Crystal & Space group & Case & Theory & Remark & net magnetic moment μ [Bohr magnetons per atom] \\
\hline
FeCoNi$_{4}$ & Pmm2 & (110) surface plane, 4.0-Å-thick slab & r2SCAN+rVV10 & - & 1.4 \\
MnSi2 & I4/mmm & (001) surface, 11.0 Å film & HISS & - & 0.8 \\
Fe2Ni5 & C2/c & (100) surface, 10.9 Å film & GGA-PBEsol & - & 1.3 \\
Co5In2Ni & Cm & - & GGA-PBEsol & - & 1.0 \\
FeRh$_{2}$Sn & I4/mmm & (100) surface plane, 6.1-Å-thick slab & SOGGA & - & 1.0 \\
NiSiO$_{3}$ & C2/c & (001) surface plane, 9.7-Å-thick slab & BEEF-vdW & - & 0.4 \\
IrNiO$_{4}$ & I4$_{1}$md & (110) surface plane, 6.6-Å-thick slab & GGA-PBEsol & doubtful & 0.1 \\
B1 PuSb & - & (001) surface plane, 12.3-Å-thick slab & r²SCAN & - & 2.5 \\
ErSF & P4/nmm & (100) surface plane, 3.7-Å-thick slab & sX-LDA & not the ground state & 1.0 \\
KMnCl$_{3}$ & P2$_{1}$/m & (010) surface plane, 7.8-Å-thick slab & EV93 & not the ground state & 1.0 \\
half-Heusler GdPdBi & - & - & r2SCAN-L & - & 2.3 \\
NaFeH3 & P63/mmc & (11-20) surface, 5.0 Å film & PBEsol+SOC & - & 0.4 \\